Calculated properties

When Os on Si's site in beta-Si3N4 in P63/m (charge 0, atom: Si with 4 N at 1.69 to 1.75 Å, 3.0 Å from the defect) is calculated with r2SCAN ΔSCF (remark: such values missed their lab check; the frozen core may make Si's shifts 10 to 20% too large), the core-level Si 2p binding-energy shift (relative to the perfect crystal) is -0.35 eV, the initial-state part of the Si 2p shift (relative to the perfect crystal) is -0.28 eV and the final-state (screening) part of the Si 2p shift (relative to the perfect crystal) is -0.07 eV.
We ran r2SCAN molecular dynamics on one impact of a neutral 15 eV He atom on bare W(100) surface (0° off-normal, 0 K slab, initial line of flight 0.90 Å from W in the top layer and 1.31 Å from W at z = 1.5 Å, depth z positive into the slab from the outermost host atom) (remark: one trajectory, not a mean) and found that its depth of the projectile (at 0.5 fs) is -3.37 Å, its depth of the projectile (at 2.9 fs) is -2.72 Å, its depth of the projectile (at 5.3 fs) is -2.07 Å, its depth of the projectile (at 7.8 fs) is -1.42 Å, its depth of the projectile (at 10.6 fs) is -0.80 Å and its depth of the projectile (at 11.2 fs) is -0.70 Å.
When the gas-phase dissociative electron attachment e⁻ + SiH3(hmds) → SiH2(hmds)⁻ + H (hmds: bis(trimethylsilyl)amido) is calculated with ωB97M-V//ωB97X-D3(BJ) (remark: not checked against measurements), the thermochemical threshold energy at 0 K is 2.37 eV.
We ran ωB97M-V//ωB97X-D3(BJ) on the H⁻ + SiBr<sub>2</sub>I⁺ ion-pair channel of gas-phase SiHBr<sub>2</sub>I under electron impact (remark: not checked against measurements) and found that its thermochemical threshold energy at 0 K is 10.34 eV.